A (110)-cut slab of MnFe$_{3}$PtPd (approximately 8 Å thick, indexed in the unit cell of the ordered structure) was studied in r2SCAN (remark: doubtful), where its work function equals 4.82 eV.
The (11-20) facet of rhombohedral BaPd$_{2}$Ga in R-3m (13.1 Å thin film) was studied in HSE06, where its work function equals 3.05 eV.
The (110) facet of pyrite palladium pernitride (6.9 Å thin film) was studied in LDA (remark: doubtful: a label or description may not fit the structure that was computed), where its work function equals 5.13 eV.
Within r2SCAN+SOC, the (100) facet of orthorhombic Ta$_{4}$Ga$_{2}$N in Pbam (10.8 Å thin film) is found to have a work function of 4.41 eV.
The (001) facet of orthorhombic Zr$_{6}$NbRh$_{5}$ in Immm (13.7 Å thin film) was studied in HSE06, where its work function equals 4.04 eV.
Within LDA, the (010) facet of orthorhombic IrAl$_{3}$ in Pnma (11.5 Å thin film) is found to have a work function of 3.74 eV.
The (110) surface of HfNbTi3C5 in I4mm (8.8 Å film) was studied in mBEEF, where its work function equals 4.07 eV.
Within HISS, the (11-20) surface of MgSc2Pd4Sn in R-3m (11.4 Å film) is found to have a work function of 3.98 eV.